DFT results

DFT-r2SCAN run on NiSnSe (space group P213) finished: D_calc = 7.65 g/cm³, energy relative to the most stable decomposition products = 14 meV per atom, cohesive energy of the solid = 3.83 eV atom⁻¹, density of states at the Fermi level = 0.19 per eV per atom
DFT-r2SCAN run on Cd2PbAs4 (space group Pnma) finished: D_calc = 6.42 g/cm³, energy relative to the most stable decomposition products = 58 meV per atom, cohesive energy of the solid = 2.44 eV atom⁻¹
PBE0 run on Ge7O32OsZr8 (space group C2, no. 5) finished: D_calc = 6.40 g/cm³, energy relative to the most stable decomposition products = 35 meV per atom
r2SCAN+U run on BaMn2O7Si2 (space group C2/c, no. 15) finished: D_calc = 4.15 g/cm³, energy relative to the most stable decomposition products = -5 meV per atom
DFT-PBEsol run on Cu15Ge4 (space group I-43d) finished: D_calc = 8.95 g/cm³, energy relative to the most stable decomposition products = 10 meV per atom, density of states at the Fermi level = 0.20 per eV per atom
DFT-r2SCAN run on Sr2Ir3O8 (space group C2/m) finished: D_calc = 8.02 g/cm³, energy relative to the most stable decomposition products = 28 meV per atom, cohesive energy of the solid = 5.28 eV atom⁻¹
r2SCAN+rVV10 run on ScPdSn (space group P-62c) finished: D_calc = 7.79 g/cm³, energy relative to the most stable decomposition products = -41 meV per atom, cohesive energy of the solid = 4.95 eV atom⁻¹, density of states at the Fermi level = 0.32 per eV per atom
DFT-r2SCAN run on Ge2HgO5 (space group P-1, no. 2) finished: D_calc = 7.54 g/cm³, energy relative to the most stable decomposition products = 38 meV per atom, cohesive energy of the solid = 4.23 eV atom⁻¹
r2SCAN+U run on gadolinium copper oxide GdCuO3 (space group R-3c, no. 167) finished: D_calc = 8.21 g/cm³, energy relative to the most stable decomposition products = 85 meV per atom
DFT-r2SCAN run on intermetallic LiZrPd6 (space group P4/mmm, no. 123) finished: D_calc = 10.01 g/cm³, energy relative to the most stable decomposition products = 7 meV per atom, cohesive energy of the solid = 4.55 eV atom⁻¹, density of states at the Fermi level = 0.75 per eV per atom
DFT-r2SCAN run on Ba2La2MgTi3O12 (space group R-3m) finished: D_calc = 6.09 g/cm³, energy relative to the most stable decomposition products = 23 meV per atom, cohesive energy of the solid = 6.55 eV atom⁻¹
DFT-r2SCAN run on Na2Ca2(CO3)3 (space group Amm2) finished: D_calc = 2.64 g/cm³, energy relative to the most stable decomposition products = -12 meV per atom, cohesive energy of the solid = 5.66 eV atom⁻¹; vs experimental value: density 2.61 g/cm³ (shortite, 298 K, X-ray)
r2SCAN+rVV10 run on rubidium lead telluride Rb2Pb2Te3 (space group C2/c, no. 15) finished: D_calc = 5.68 g/cm³, energy relative to the most stable decomposition products = 7 meV per atom, cohesive energy of the solid = 3.00 eV atom⁻¹
DFT-r2SCAN run on magnesium palladium silicide Mg2Pd2Si (space group C2/c, no. 15) finished: D_calc = 5.76 g/cm³, energy relative to the most stable decomposition products = 33 meV per atom, cohesive energy of the solid = 3.87 eV atom⁻¹, density of states at the Fermi level = 0.31 per eV per atom
DFT-r2SCAN run on intermetallic Ta6Zn7 (space group R-3m, no. 166) finished: D_calc = 12.92 g/cm³, energy relative to the most stable decomposition products = -11 meV per atom, cohesive energy of the solid = 4.62 eV atom⁻¹, density of states at the Fermi level = 0.33 per eV per atom
r2SCAN+rVV10 run on alpha-cesium fluorosulfite (space group Pnma, no. 62) finished: D_calc = 3.56 g/cm³, energy relative to the most stable decomposition products = 50 meV per atom, cohesive energy of the solid = 4.03 eV atom⁻¹
r2SCAN+U run on H4Ni3O5 (space group C2/m, no. 12) finished: D_calc = 4.41 g/cm³, energy relative to the most stable decomposition products = 53 meV per atom
DFT-r2SCAN run on CaPdAl (space group Pbcm) finished: D_calc = 4.61 g/cm³, energy relative to the most stable decomposition products = -6 meV per atom, cohesive energy of the solid = 4.02 eV atom⁻¹, density of states at the Fermi level = 0.38 per eV per atom
r2SCAN+U+rVV10 run on Mn3In2Cl8 (space group R-3m) finished: D_calc = 3.18 g/cm³, energy relative to the most stable decomposition products = 41 meV per atom
r2SCAN+U+rVV10 run on Mn5SnCl12 (space group C2/m) finished: D_calc = 3.16 g/cm³, energy relative to the most stable decomposition products = 27 meV per atom
DFT-r2SCAN run on Ag2CdSiSeS3 (space group Cm) finished: D_calc = 4.79 g/cm³, energy relative to the most stable decomposition products = 25 meV per atom, cohesive energy of the solid = 3.39 eV atom⁻¹
DFT-r2SCAN run on Ca3HfO9Si2 (space group P2_1/c, no. 14) finished: D_calc = 4.26 g/cm³, energy relative to the most stable decomposition products = -9 meV per atom, cohesive energy of the solid = 6.58 eV atom⁻¹
DFT-r2SCAN run on CsCl-type BiTh finished: D_calc = 11.85 g/cm³, energy relative to the most stable decomposition products = 87 meV per atom, cohesive energy of the solid = 4.77 eV atom⁻¹, density of states at the Fermi level = 0.52 per eV per atom
DFT-r2SCAN run on TiP (titanium monophosphide) (space group P6_3/mmc, no. 194) finished: D_calc = 4.23 g/cm³, cohesive energy of the solid = 5.35 eV atom⁻¹, density of states at the Fermi level = 0.391 per eV per atom; vs experimental value: density 4.269 g/cm³ (X-ray)
r2SCAN+rVV10 run on K4SeCl2 (space group I41/amd) finished: D_calc = 2.16 g/cm³, energy relative to the most stable decomposition products = 39 meV per atom, cohesive energy of the solid = 3.11 eV atom⁻¹
DFT-r2SCAN run on Al18C29SZr18 (space group P31m, no. 157), spin polarization neglected finished: D_calc = 5.11 g/cm³, cohesive energy of the solid = 6.62 eV atom⁻¹, density of states at the Fermi level = 0.116 per eV per atom
DFT-HSE06 run on hafnium titanium oxide Hf7TiO16 (space group P-1, no. 2) finished: D_calc = 9.48 g/cm³, energy relative to the most stable decomposition products = 20 meV per atom
r2SCAN+rVV10 run on copper tantalum fluoride CuTaF6 (space group R-3, no. 148) finished: D_calc = 5.65 g/cm³, energy relative to the most stable decomposition products = 61 meV per atom, cohesive energy of the solid = 5.14 eV atom⁻¹
DFT-r2SCAN run on BaGa2O4 (barium gallate) (space group P2_1, no. 4) finished: D_calc = 5.12 g/cm³, energy relative to the most stable decomposition products = 7 meV per atom, cohesive energy of the solid = 5.17 eV atom⁻¹
DFT-r2SCAN run on TiBe (space group Pm-3m) finished: D_calc = 3.76 g/cm³, energy relative to the most stable decomposition products = 27 meV per atom, cohesive energy of the solid = 4.40 eV atom⁻¹, density of states at the Fermi level = 0.24 per eV per atom
r2SCAN+rVV10 run on CO (carbon monoxide) (space group Pnma, no. 62) finished: D_calc = 1.16 g/cm³, energy relative to the most stable decomposition products = 691 meV per atom, cohesive energy of the solid = 5.63 eV atom⁻¹; vs experimental value: CO (α, P213): density 1.028 g/cm³ (21 K)
DFT-r2SCAN run on Bi5NbO15TiW (space group Cc, no. 9) finished: D_calc = 8.56 g/cm³, energy relative to the most stable decomposition products = -2 meV per atom, cohesive energy of the solid = 5.23 eV atom⁻¹